non-crystalline HfO2 with 6.7 surface OH groups per square nanometer, reaction O-H* + GaMe3 → O-GaMe2* + CH4 (GaMe3 = trimethylgallium) at a full inhibitor layer of (dimethylamino)trimethylsilane (bound by SiMe3(NMe2) + H* → SiC3H9* + C2H7N; 2.5 per nm²), 10 Pa gas pressure, 1.19 nm² cell by transition-state theory on r²SCAN+rVV10 (remark: not checked against measurements; one patch of a glass that a learned potential made; with estimated vibrations) -> log10 of the net rate per site in s⁻¹ at 150 °C, for this reaction in the absence of competing ones -0.8, log10 of the net rate per site in s⁻¹ at 250 °C, for this reaction in the absence of competing ones -1.3, log10 of the net rate per site in s⁻¹ at 350 °C, for this reaction in the absence of competing ones -1.6